Simulation summary

crystal; case; method; Bader charge of Cu (ground state) [e]; Bader charge of Cu (with the core hole, counting its charge) [e]
adsorbate-free Cu(111); "surface Cu atom (bonded to 9 Cu, and to O of the adsorbate; 0.1 Å above the adsorbate-free surface's top heavy atom) beside intact adsorbed acetylacetone (enol), coverage = 1.14/nm2"; r²SCAN on r²SCAN+rVV10 geometries; 0.13; 0.62